trigonal Ca3SrNb2O9 in P-3m1 by SevenNet-0+D3(BJ) (machine-learned potential) -> ΔE_f -2.8 eV per atom
Nb2InC MAX phase in P63/mmc by PET-OMat-S (machine-learned potential) -> ΔE_f -0.4 eV per atom
rhombohedral PtN2O2 in R-3m by BEEF-vdW -> ΔE_f -0.3 eV per atom
monoclinic MoAg in P21/m by MS-PBEl (remark: doubtful: it includes the strain energy of another functional's geometry) -> ΔE_f 0.4 eV per atom